Simulation summary

* InGaZnO4 (space group P2/m, No. 10), complex formed by a vacancy on the In sublattice and a H interstitial defect (V_In–H_i), cation-ordered structure, lowest-energy configuration for each charge state: HSE06 hybrid DFT (remark: the supercell may bias an open shell's anisotropy; not checked against measurements) E_f(strained) − E_f(unstrained) for q = -1 at E_F = E_VBM, hydrostatic ΔV/V_0 = -1.5% 16 meV, E_f(strained) − E_f(unstrained) for q = -1 at E_F = E_VBM, hydrostatic ΔV/V_0 = +1.5% -30 meV, ΔE_form (-2% biaxial strain, (001) plane, q = -1, E_F at VBM) -91 meV, ΔE_form (+2% biaxial strain, (001) plane, q = -1, E_F at VBM) -58 meV, change in defect formation energy at -1% strain under uniaxial stress along [100], charge state -1, Fermi level at the VBM -33 meV, change in defect formation energy at +1% strain under uniaxial stress along [100], charge state -1, Fermi level at the VBM 23 meV
* zinc-blende ZnS (space group F-43m), vacancy of S next to a vacancy of S, in its lowest form at each charge: HSE06 hybrid DFT (remark: it may have changed its form; not checked against measurements) E_f(strained) − E_f(unstrained) for q = -2 at E_F = E_VBM, hydrostatic ΔV/V_0 = -1.5% -317 meV, change in defect formation energy at +2% biaxial strain in the (001) plane, most favorable orientation, charge state -2, Fermi level at the VBM -47 meV
* B2 RuAl (space group Pm-3m), Ge on Ru's site: GGA-PBEsol (remark: not checked against measurements) ΔE_f at a hydrostatic volume change ΔV/V_0 = -1.5% 68 meV, ΔE_f at a hydrostatic volume change ΔV/V_0 = +1.5% -71 meV, formation energy relative to the unstrained crystal at -2% biaxial strain in the (001) plane 61 meV, formation energy relative to the unstrained crystal at +2% biaxial strain in the (001) plane -130 meV, formation energy relative to the unstrained crystal at -1% strain under [100] uniaxial stress 13 meV, formation energy relative to the unstrained crystal at +1% strain under [100] uniaxial stress -20 meV
* tetragonal rutile SnO2, Si-on-Sn substitution (Si_Sn), global-minimum configuration found for each charge state: HSE06 hybrid DFT (remark: not checked against measurements) change in defect formation energy at -1.5% volumetric strain under hydrostatic deformation, charge state 0 -277 meV, change in defect formation energy at +1.5% volumetric strain under hydrostatic deformation, charge state 0 261 meV, strain-induced shift in formation energy under -2% in-plane biaxial strain on (001), charge state q = 0 -379 meV, strain-induced shift in formation energy under +2% in-plane biaxial strain on (001), charge state q = 0 278 meV, change in defect formation energy at -1% strain under uniaxial stress along [100], charge state 0 -34 meV, change in defect formation energy at +1% strain under uniaxial stress along [100], charge state 0 35 meV
* corundum (Al2O3), Li-on-Al substitution (Li_Al), global-minimum configuration found for each charge state: HSE06 hybrid DFT (remark: not checked against measurements) E_f(strained) − E_f(unstrained) for q = -2 at E_F = E_VBM, hydrostatic ΔV/V_0 = -1.5% 103 meV, E_f(strained) − E_f(unstrained) for q = -2 at E_F = E_VBM, hydrostatic ΔV/V_0 = +1.5% -111 meV, ΔE_form (-2% biaxial strain, (001) plane, q = -2, E_F at VBM) 72 meV, ΔE_form (+2% biaxial strain, (001) plane, q = -2, E_F at VBM) -567 meV, formation energy at -1% strain under [100] uniaxial stress relative to the unstrained crystal, charge state -2, energetically most favourable orientation, Fermi level at the valence band maximum 13 meV, formation energy at +1% strain under [100] uniaxial stress relative to the unstrained crystal, charge state -2, energetically most favourable orientation, Fermi level at the valence band maximum -100 meV
* monoclinic HfO2, complex formed by a F-on-O substitution and a vacancy on the O sublattice (F_O–V_O), global-minimum configuration found for each charge state: HSE06 hybrid DFT (remark: not checked against measurements) E_f(strained) − E_f(unstrained) for q = +1 at E_F = E_VBM, hydrostatic ΔV/V_0 = -1.5% -30 meV, E_f(strained) − E_f(unstrained) for q = +1 at E_F = E_VBM, hydrostatic ΔV/V_0 = +1.5% 4 meV, ΔE_form (-2% biaxial strain, (001) plane, q = +1, E_F at VBM) -125 meV, ΔE_form (+2% biaxial strain, (001) plane, q = +1, E_F at VBM) -10 meV, change in defect formation energy at -1% strain under uniaxial stress along [100], charge state +1, Fermi level at the VBM -33 meV, change in defect formation energy at +1% strain under uniaxial stress along [100], charge state +1, Fermi level at the VBM 24 meV
* β-Si3N4 (space group P63/m), P on Si's site next to P on Si's site, in its lowest form at each charge: HSE06 hybrid DFT (remark: not checked against measurements) E_f(strained) − E_f(unstrained) for q = -2 at E_F = E_VBM, hydrostatic ΔV/V_0 = -1.5% 80 meV, E_f(strained) − E_f(unstrained) for q = -2 at E_F = E_VBM, hydrostatic ΔV/V_0 = +1.5% -102 meV, ΔE_form (-2% biaxial strain, (001) plane, q = -2, E_F at VBM) 57 meV, ΔE_form (+2% biaxial strain, (001) plane, q = -2, E_F at VBM) -208 meV, formation energy at -1% strain under [100] uniaxial stress relative to the unstrained crystal, charge state -2, energetically most favourable orientation, Fermi level at the valence band maximum -29 meV, formation energy at +1% strain under [100] uniaxial stress relative to the unstrained crystal, charge state -2, energetically most favourable orientation, Fermi level at the valence band maximum -48 meV
* 3C-Ag, In substitutional (In_Ag): GGA-PBEsol (remark: this method missed its lab check) ΔE_f at a hydrostatic volume change ΔV/V_0 = -1.5% 52 meV, ΔE_f at a hydrostatic volume change ΔV/V_0 = +1.5% -49 meV, formation energy relative to the unstrained crystal at -2% biaxial strain in the (111) plane 72 meV, formation energy relative to the unstrained crystal at +2% biaxial strain in the (111) plane -70 meV, formation energy relative to the unstrained crystal at -1% strain under [100] uniaxial stress 5 meV, formation energy relative to the unstrained crystal at +1% strain under [100] uniaxial stress -6 meV
* theta-TaN (space group P-6m2), P on Ta's site: GGA-PBEsol (remark: not checked against measurements) ΔE_f at a hydrostatic volume change ΔV/V_0 = -1.5% -28 meV, ΔE_f at a hydrostatic volume change ΔV/V_0 = +1.5% 5 meV, formation energy relative to the unstrained crystal at -2% biaxial strain in the (001) plane -216 meV, formation energy relative to the unstrained crystal at +2% biaxial strain in the (001) plane -49 meV, strain-induced shift in formation energy for the lowest-energy defect orientation, uniaxial stress along [100], -1% strain -35 meV, strain-induced shift in formation energy for the lowest-energy defect orientation, uniaxial stress along [100], +1% strain -6 meV
* wurtzite GaN (space group P6_3mc, No. 186), Cu-on-Ga substitution (Cu_Ga), global-minimum configuration found for each charge state: HSE06 hybrid DFT (remark: a doubtful electronic state; not checked against measurements) E_f(strained) − E_f(unstrained) for q = -1 at E_F = E_VBM, hydrostatic ΔV/V_0 = -1.5% 30 meV, E_f(strained) − E_f(unstrained) for q = -1 at E_F = E_VBM, hydrostatic ΔV/V_0 = +1.5% -32 meV, ΔE_form (+2% biaxial strain, (001) plane, q = -1, E_F at VBM) -223 meV, formation energy at -1% strain under [100] uniaxial stress relative to the unstrained crystal, charge state -1, energetically most favourable orientation, Fermi level at the valence band maximum -29 meV, formation energy at +1% strain under [100] uniaxial stress relative to the unstrained crystal, charge state -1, energetically most favourable orientation, Fermi level at the valence band maximum -53 meV
* A-La2O3, Mn-on-La substitution (Mn_La), global-minimum configuration found for each charge state: HSE06 hybrid DFT (remark: the supercell may bias an open shell's anisotropy; not checked against measurements) E_f(strained) − E_f(unstrained) for q = -1 at E_F = E_VBM, hydrostatic ΔV/V_0 = -1.5% -26 meV, E_f(strained) − E_f(unstrained) for q = -1 at E_F = E_VBM, hydrostatic ΔV/V_0 = +1.5% 6 meV, ΔE_form (-2% biaxial strain, (001) plane, q = -1, E_F at VBM) -253 meV, ΔE_form (+2% biaxial strain, (001) plane, q = -1, E_F at VBM) 46 meV, formation energy at -1% strain under [100] uniaxial stress relative to the unstrained crystal, charge state -1, energetically most favourable orientation, Fermi level at the valence band maximum -53 meV, formation energy at +1% strain under [100] uniaxial stress relative to the unstrained crystal, charge state -1, energetically most favourable orientation, Fermi level at the valence band maximum -7 meV
* Mo (space group Im-3m), Li on Mo's site: GGA-PBEsol (remark: this method missed its lab check) ΔE_f at a hydrostatic volume change ΔV/V_0 = -1.5% -82 meV, ΔE_f at a hydrostatic volume change ΔV/V_0 = +1.5% 68 meV, formation energy relative to the unstrained crystal at -2% biaxial strain in the (110) plane -147 meV, formation energy relative to the unstrained crystal at +2% biaxial strain in the (110) plane 76 meV, formation energy relative to the unstrained crystal at -1% strain under [100] uniaxial stress -30 meV, formation energy relative to the unstrained crystal at +1% strain under [100] uniaxial stress 19 meV